Computed values

| Formula | Symmetry | Case | Theory | CQ(⁹¹Zr) [MHz] | N↑ − N↓ in the atom's Voronoi cell [electrons] |
|---|---|---|---|---|---|
| baddeleyite (ZrO2) | - | pair made of a C-for-O substitution and a Hf-for-Zr substitution, charge +3, spin 1/2, on the O site with 3 Zr at a mean 2.09 Å, about C1 symmetry, nucleus: Zr with 6 O at 2.06 to 2.21 Å and 1 C at 2.33 Å, 2.33 Å from the atom with the most spin | DD-PBE0 on HSE06 geometries | 38.3 | 0.113 |
| ZrHfO4 | Pc, monoclinic | pair made of an Al-for-Zr substitution and a N-for-O substitution, polar orthorhombic phase, Hf and Zr in alternate (001) planes, charge -1, spin 1/2, on the O site with 1 Hf and 2 Zr at a mean 2.11 Å, about C1 symmetry, nucleus: Zr with 6 O at 2.02 to 2.35 Å and 1 N at 2.25 Å, 2.25 Å from the atom with the most spin | r²SCAN on HSE06 geometries | 25.7 | -0.010 |